Compound, Symmetry, Case, Theory, Remark, Result
α-Al2O3, -, "nearest-neighbor Mg(Al)–Mg(Al) pair, charge +1, spin 3/2, about C1 symmetry, nucleus: O with 4 Al at 1.87 to 2.03 Å, 3.84 Å from the atom with the most spin", HSE06, the ground state is unsure, smallest-magnitude principal value of the ¹⁷O hyperfine tensor 1.80 MHz; oxygen-17 hyperfine interaction tensor eigenvalue with the middle absolute value 1.90 MHz; largest-magnitude principal value of the ¹⁷O hyperfine tensor -12.1 MHz; core-polarisation term of the isotropic ¹⁷O HFCC 3.88 MHz
non-crystalline In–Ga–Zn oxide with [In]:[Ga]:[Zn] = 2:1:3, -, "Zn atom (bonded to 4 O; 3.21 Å from the defect) at two interstitial H from a split H2 (charge 0; as one H on metal and a hydroxyl; the metals nearest to either H are Zn at 1.7 Å, Zn at 1.8 Å, Zn at 2.2 Å, In at 2.6 Å and In at 2.8 Å)", HSE06 on r2SCAN geometries, such values missed their lab check; a learned potential made the glass, C_Q (e²qQ/h) of ⁶⁷Zn 19.4 MHz
wurtzite GaN, "P6_3mc, #186", "nearest-neighbor Ca(Ga)–F(i) pair, charge -1, C1 symmetry, local vibrational mode: the 3rd highest of 9, mostly of atoms other than the defect's F", RPBE at r2SCAN's lattice, may lie within the host's longitudinal optical band, harmonic vibrational wavenumber 800 cm⁻¹
indium-doped wurtzite GaN (16.7% of cation sites), -, "+3% biaxially strained (0001) film, disorder represented by a single Ga40In8N48 SQS, concerted polarization flip through the flat-layered hexagonal structure", r2SCAN, the same calculation in r2SCAN+rVV10 missed its lab check; real films switch at far lower fields, "forward-switching intrinsic Ec, from the steepest gradient of the energy–polarization path 33.5 MV/cm; intrinsic coercive field from the maximum slope of the switching path, backward 33.4 MV/cm"